{"compound": "ReTa4", "space_group": "I4/m", "system": "at 15 GPa", "method": "r2SCAN", "density of states within about 0.2 eV of the Fermi level [states/eV per atom]": 0.716}
{"compound": "NiV3N", "space_group": "Pm-3m", "system": "on the lattice of V3PtN", "method": "BEEF-vdW", "largest spin moment on one atom [μB]": 0.000, "Poisson's ratio (Hill average)": 0.312, "longitudinal speed of sound in a polycrystal [km/s]": 6.872, "transverse speed of sound in a polycrystal [km/s]": 3.595, "elastic Debye temperature [K]": 519.5}
{"compound": "ZnBaO2", "space_group": "P3_121", "system": "+2% uniaxial strain along [0001]", "method": "MACE-MPA-0 (machine-learned potential)", "energy relative to the unstrained cell [meV/atom]": 1.631, "uniaxial stress, positive in tension [GPa]": 1.475}
{"compound": "Be12V", "space_group": "I4/mmm", "method": "LDA", "net moment [μB per atom]": 0.02}
{"compound": "CdSnHg4Zn2Te8", "space_group": "Cm", "method": "PET-OMat-S (machine-learned potential)", "energy of formation [eV per atom]": -0.24}
{"compound": "Sn4AgRu2", "space_group": "R-3m", "method": "WC", "density of states within about 0.2 eV of the Fermi level [states/eV per atom]": 0.596}
{"compound": "AlTa5", "space_group": "C2/m", "method": "HSE06", "density of states within about 0.2 eV of the Fermi level [states/eV per atom]": 0.555, "shear modulus (Hill average) [GPa]": 71.89, "Young's modulus (Hill average) [GPa]": 191.4, "Poisson's ratio (Hill average)": 0.331, "longitudinal speed of sound in a polycrystal [km/s]": 4.439, "transverse speed of sound in a polycrystal [km/s]": 2.229}
{"compound": "ZnCr5V6", "space_group": "Immm", "method": "PBEsol", "remark": "without LO-TO splitting", "top optical phonon [cm⁻¹]": 334}
{"compound": "AuAgLa4Ge4", "space_group": "Cm", "system": "on the lattice of La4AgAuSi4", "method": "AM05", "density of states within about 0.2 eV of the Fermi level [states/eV per atom]": 0.689}
{"compound": "OsNa2Cl6", "space_group": "R-3", "system": "-1% biaxial strain in the (0001) plane", "method": "optPBE-vdW", "largest spin moment on one atom [μB]": 1.451, "energy relative to the unstrained cell [meV/atom]": 1.042, "mean in-plane stress, positive in tension [GPa]": -0.459}
{"compound": "MoTlCl6", "space_group": "Fm-3m", "method": "PBEsol+DMFT", "calculated band gap [eV]": 0.00}
{"compound": "GaSc4SeS2", "space_group": "P2/m", "method": "SevenNet-l3i5 (machine-learned potential)", "lowest optical phonon at the zone centre (negative if imaginary) [cm⁻¹]": 85.32}
{"compound": "CuV3", "space_group": "Cmmm", "method": "r2SCAN", "transverse speed of sound in a polycrystal [km/s]": 2.930, "elastic Debye temperature [K]": 419.8}
{"compound": "PtBaSi3", "space_group": "I4mm", "system": "-4.5% biaxial strain in the (001) plane, other dimensions held", "method": "PET-OMAD-S (machine-learned potential)", "remark": "without LO-TO splitting", "top optical phonon [cm⁻¹]": 386}
{"compound": "Ge8SiC7", "space_group": "P3m1", "system": "-0.8% biaxial strain in the (0001) plane", "method": "r2SCAN", "density of states within about 0.4 eV of the Fermi level [states/eV per atom]": 0.227}
{"compound": "ordered PBr1.5I1.5", "space_group": "P-6", "system": "at 3 GPa", "method": "rev-vdW-DF2", "volume [Å³ per atom]": 28.5}